First-principles data

compound & symmetry & case & theory & remark & result \\
\hline
rhombohedral intermetallic IrCuAl$_4$ & R$\bar{3}$m & - & r2SCAN & - & density of states within about 0.4 eV of the Fermi level 0.345 states/eV per atom \\
Sb2SeTe2 & R-3m & sheet, 1 layer & HSEsol & doubtful & electron affinity 4.08 eV \\